Calculated properties

r²SCAN predicts that RhPd3Sn2 (Pmc21) has an Im ε_inter at ħω = 3 eV of 11 and an Im ε_inter at ħω = 5 eV of 7.2.

r²SCAN predicts that Y4CoAg3 (P4/mmm) has an Im ε_inter at ħω = 3 eV of 8.3 and an Im ε_inter at ħω = 5 eV of 6.5.

r²SCAN predicts that BaSrIr2N2 (P-4m2) has an Im ε_inter at ħω = 3 eV of 8.1 and an Im ε_inter at ħω = 5 eV of 3.5.

r²SCAN+U predicts that Ba2FeInO6 (Fm-3m) has an Im ε_inter at ħω = 0.5 eV of 1.7, an Im ε_inter at ħω = 0.75 eV of 7.9, an Im ε_inter at ħω = 1 eV of 16, an Im ε_inter at ħω = 1.25 eV of 11, an Im ε_inter at ħω = 1.5 eV of 5.2 and an Im ε_inter at ħω = 2 eV of 2.1.

r²SCAN predicts that La3MgCo (C2/m) has an Im ε_inter at ħω = 3 eV of 10 and an Im ε_inter at ħω = 5 eV of 3.8.

r²SCAN+rVV10 predicts that Sr2Au2BiP (P-6m2) has an Im ε_inter at ħω = 3 eV of 13 and an Im ε_inter at ħω = 5 eV of 5.5.

r²SCAN gives Y3Ru2Ge7 (Cmmm) an Im ε_inter at ħω = 3 eV of 14 and an Im ε_inter at ħω = 5 eV of 9.7.

r²SCAN gives Sr2CuAu6Si (R-3m) an Im ε_inter at ħω = 0.5 eV of 46, an Im ε_inter at ħω = 0.75 eV of 27, an Im ε_inter at ħω = 1 eV of 23, an Im ε_inter at ħω = 1.25 eV of 19, an Im ε_inter at ħω = 1.5 eV of 19 and an Im ε_inter at ħω = 2 eV of 11.

r²SCAN predicts that AgAu3Ga2 (C2/c) has an Im ε_inter at ħω = 0.5 eV of 80, an Im ε_inter at ħω = 0.75 eV of 58, an Im ε_inter at ħω = 1 eV of 40, an Im ε_inter at ħω = 1.25 eV of 37, an Im ε_inter at ħω = 1.5 eV of 36 and an Im ε_inter at ħω = 2 eV of 23.

r²SCAN+rVV10 gives Ag2GaTeSe4 (P1) an Im ε_inter at ħω = 3 eV of 11 and an Im ε_inter at ħω = 5 eV of 6.5.

r²SCAN gives La3Cu2Zn9 (Immm) an Im ε_inter at ħω = 3 eV of 8.7 and an Im ε_inter at ħω = 5 eV of 7.8.

r²SCAN predicts that LiMgPdSn-type MnFeCoGa has an Im ε_inter at ħω = 0.5 eV of 76, an Im ε_inter at ħω = 0.75 eV of 42, an Im ε_inter at ħω = 1 eV of 32, an Im ε_inter at ħω = 1.25 eV of 29, an Im ε_inter at ħω = 1.5 eV of 27 and an Im ε_inter at ħω = 2 eV of 26.

r²SCAN predicts that SrNi2Si3 (Cmcm) has an Im ε_inter at ħω = 0.5 eV of 44, an Im ε_inter at ħω = 0.75 eV of 46, an Im ε_inter at ħω = 1 eV of 42, an Im ε_inter at ħω = 1.25 eV of 33, an Im ε_inter at ħω = 1.5 eV of 29 and an Im ε_inter at ħω = 2 eV of 20.

r²SCAN+rVV10 gives BaTl2Sb (P4mm) an Im ε_inter at ħω = 3 eV of 17 and an Im ε_inter at ħω = 5 eV of 6.5.

r²SCAN predicts that Zr3Al5 (I4/mmm) has an Im ε_inter at ħω = 0.5 eV of 43, an Im ε_inter at ħω = 0.75 eV of 26, an Im ε_inter at ħω = 1 eV of 22, an Im ε_inter at ħω = 1.25 eV of 25, an Im ε_inter at ħω = 1.5 eV of 29 and an Im ε_inter at ħω = 2 eV of 27.

r²SCAN predicts that ordered LaGa2.5Al1.5 (Ibam) has an Im ε_inter at ħω = 0.5 eV of 84, an Im ε_inter at ħω = 0.75 eV of 66, an Im ε_inter at ħω = 1 eV of 51, an Im ε_inter at ħω = 1.25 eV of 43, an Im ε_inter at ħω = 1.5 eV of 38 and an Im ε_inter at ħω = 2 eV of 28.

r²SCAN+U gives half-doped LSMO (SrLaMn2O6) (I-42m) an Im ε_inter at ħω = 0.5 eV of 2.7, an Im ε_inter at ħω = 0.75 eV of 3.0, an Im ε_inter at ħω = 1 eV of 2.8, an Im ε_inter at ħω = 1.25 eV of 2.4, an Im ε_inter at ħω = 1.5 eV of 2.6 and an Im ε_inter at ħω = 2 eV of 4.1.

r²SCAN gives Ta4Nb3Ni6 (R-3m) an Im ε_inter at ħω = 3 eV of 20 and an Im ε_inter at ħω = 5 eV of 12.

r²SCAN+rVV10 predicts that CaAg3Te3 (R-3) has an Im ε_inter at ħω = 0.5 eV of 22, an Im ε_inter at ħω = 0.75 eV of 11, an Im ε_inter at ħω = 1 eV of 6.1, an Im ε_inter at ħω = 1.25 eV of 3.7, an Im ε_inter at ħω = 1.5 eV of 1.8 and an Im ε_inter at ħω = 2 eV of 0.18.

r²SCAN gives BaSr2Ag6 (P6/mmm) an Im ε_inter at ħω = 0.5 eV of 39, an Im ε_inter at ħω = 0.75 eV of 24, an Im ε_inter at ħω = 1 eV of 12, an Im ε_inter at ħω = 1.25 eV of 14, an Im ε_inter at ħω = 1.5 eV of 21 and an Im ε_inter at ħω = 2 eV of 12.

r²SCAN gives BaIrAsF (P4/nmm) an Im ε_inter at ħω = 3 eV of 5.4 and an Im ε_inter at ħω = 5 eV of 3.9.

r²SCAN gives NdRu2Ge2 (I4/mmm) an Im ε_inter at ħω = 0.5 eV of 31, an Im ε_inter at ħω = 0.75 eV of 30, an Im ε_inter at ħω = 1 eV of 16, an Im ε_inter at ħω = 1.25 eV of 12, an Im ε_inter at ħω = 1.5 eV of 11 and an Im ε_inter at ħω = 2 eV of 16.

r²SCAN gives ZrPd9Te2 (P4/mmm) an Im ε_inter at ħω = 3 eV of 13 and an Im ε_inter at ħω = 5 eV of 8.3.

r²SCAN gives Ba2Au4Sn3Bi (P-4m2) an Im ε_inter at ħω = 3 eV of 11 and an Im ε_inter at ħω = 5 eV of 6.7.

r²SCAN predicts that CrMn2Ru (Fm-3m) has an Im ε_inter at ħω = 3 eV of 27 and an Im ε_inter at ħω = 5 eV of 11.

r²SCAN gives SrLaAuIn (F-43m) an Im ε_inter at ħω = 0.5 eV of 17, an Im ε_inter at ħω = 0.75 eV of 42, an Im ε_inter at ħω = 1 eV of 27, an Im ε_inter at ħω = 1.25 eV of 17, an Im ε_inter at ħω = 1.5 eV of 20 and an Im ε_inter at ħω = 2 eV of 18.

r²SCAN+rVV10 gives Ba3PtAs4 (Immm) an Im ε_inter at ħω = 3 eV of 13 and an Im ε_inter at ħω = 5 eV of 6.8.

r²SCAN gives Ca2MgPd2Ga5 (P4/mbm) an Im ε_inter at ħω = 3 eV of 8.9 and an Im ε_inter at ħω = 5 eV of 6.1.

r²SCAN predicts that BaInSn (P63/mmc) has an Im ε_inter at ħω = 3 eV of 12 and an Im ε_inter at ħω = 5 eV of 5.4.

r²SCAN predicts that MoCr (Pm-3m) has an Im ε_inter at ħω = 0.5 eV of 20, an Im ε_inter at ħω = 0.75 eV of 23, an Im ε_inter at ħω = 1 eV of 23, an Im ε_inter at ħω = 1.25 eV of 34, an Im ε_inter at ħω = 1.5 eV of 51 and an Im ε_inter at ħω = 2 eV of 36.

r²SCAN gives La4YMg (P4/mmm) an Im ε_inter at ħω = 3 eV of 8.4 and an Im ε_inter at ħω = 5 eV of 3.2.

r²SCAN predicts that Y3Co2Sn7 (Cmmm) has an Im ε_inter at ħω = 3 eV of 16 and an Im ε_inter at ħω = 5 eV of 9.3.